* Ge2BiSbTe5 in Cm, #8: DFT (PBEsol) (remark: doubtful: the k-mesh, or the interpolation on it, may be too coarse) Ge2Sb2Te5–Ge2Bi2Te5 mixing energy (Cm endmembers as reference) 1.772 meV atom⁻¹